Computed values

r2SCAN meta-GGA run on Gd₂Ni₂In (Cmmm, No. 65), (001) facet, terminated by half a layer of Gd over Ni₂In finished: outer atoms move out from slab middle (Gd) = -0.21 Å
r2SCAN meta-GGA run on scheelite-type LuVO₄, (112) facet, terminated by O over 2 O finished: outer atoms move out from slab middle (O) = -0.07 Å
r2SCAN meta-GGA run on MgRu₂O₆ (P4₂/mnm, No. 136), (110) facet, terminated by 2 O over O finished: outer atoms move out from slab middle (O) = -0.01 Å
r2SCAN meta-GGA run on B8 AlAs, (101̄0) facet, terminated by half a layer of Al over As finished: outer atoms move out from slab middle (Al) = -0.92 Å
r2SCAN meta-GGA run on LaCu₂In (Fm3̄m, No. 225), (100) facet, terminated by half a layer of Cu over LaIn finished: outer atoms move out from slab middle (Cu) = 0.20 Å
r2SCAN meta-GGA run on SrCu₂S₂ (Pnma, No. 62), (210) facet, terminated by Cu over Cu and Sr finished: outer atoms move out from slab middle (Cu) = -0.60 Å
r2SCAN meta-GGA run on V₆O₁₁ (P1̄, No. 2), (103) facet, terminated by half a layer of O over half a layer of O, 2 O and 2 O finished: outer atoms move out from slab middle (O) = 0.01 Å
r2SCAN meta-GGA run on Ti₂GeSi₃ (Pmmn, No. 59), (010) facet, terminated by Ti₂GeSi₃ over Ti₂GeSi₃ finished: outer atoms move out from slab middle (Ti) = -0.10 Å, outer atoms move out from slab middle (Ge) = 0.21 Å
r2SCAN+rVV10 run on C₄H₁₂CaO₁₀ (P1̄, No. 2), (010) facet, terminated by H over H and H finished: outer atoms move out from slab middle (H) = -0.07 Å
r2SCAN+rVV10 run on Sr₂SnS₄ (Ama2, No. 40), (100) facet, terminated by half a layer of Sr over S finished: outer atoms move out from slab middle (Sr) = -0.37 Å
r2SCAN meta-GGA run on C15 CaPt2 (Fd-3m), (110) surface, ending in half a plane of Pt over CaPt finished: outer atoms move out from slab middle (Pt) = -0.19 Å
r2SCAN+rVV10 run on BaCu₂Te₂ (Pnma, No. 62), (001) facet, terminated by Ba over Te finished: outer atoms move out from slab middle (Ba) = -0.23 Å